## KTiO2 (potassium titanium oxide) (R-3m), wavelength: 633, thickness: 10
PBEsol, for the best-conducting or the mean polarisation results
lowest plasmon energy ħω_p (highest-conductivity or averaged polarization): 2.04 eV
photon energy at which the interband ε2 reaches 1 for the best-conducting or the mean polarization: 0.64 eV

## CaMgGa6B2 (P3m1)
r2SCAN, for the best-conducting or the mean polarisation results
lowest plasmon energy ħω_p (highest-conductivity or averaged polarization): 14.21 eV

## Y3Pd2Pt4In3 intermetallic (C2/m), wavelength: 633, thickness: 10
PBEsol, for the best-conducting or the mean polarisation results
remark: above a zero of ε1 at 2.49 eV that is too damped to count
lowest plasmon energy ħω_p (highest-conductivity or averaged polarization): 12.13 eV

## SrPt2Si2 (P4/nmm)
r2SCAN, for the best-conducting or the mean polarisation results
remark: above a zero of ε1 at 2.71 eV that is too damped to count
lowest plasmon energy ħω_p (highest-conductivity or averaged polarization): 16.65 eV

## Na3RhSi (sodium rhodium silicide) (P4/mmm)
r2SCAN, for the best-conducting or the mean polarisation results
lowest plasmon energy ħω_p (highest-conductivity or averaged polarization): 6.63 eV

## AcBiTe (actinium bismuth telluride) (I4/mmm)
r2SCAN, for the best-conducting or the mean polarisation results
remark: above a zero of ε1 at 2.03 eV that is too damped to count
lowest plasmon energy ħω_p (highest-conductivity or averaged polarization): 12.75 eV

## NbSeS (P63mc)
r2SCAN+rVV10, for the best-conducting or the mean polarisation results
lowest plasmon energy ħω_p (highest-conductivity or averaged polarization): 0.50 eV

## Lu4NH4 (P-3m1)
r2SCAN+rVV10, for the best-conducting or the mean polarisation results
lowest plasmon energy ħω_p (highest-conductivity or averaged polarization): 13.08 eV